DFT results

With DFT-r2SCAN, we obtain for intermetallic Sc₄HfGa₅ in P4/mmm a total magnetic moment per atom of 0.00 μ_B/atom.
With DFT-r2SCAN, we obtain for Ba₂NO₃P in Pnma an effective mass of electrons along the crystallographic b axis of 0.93 m₀, a me* along a of 2.1 m₀ and an electron m* (∥ c) of 3.1 m₀.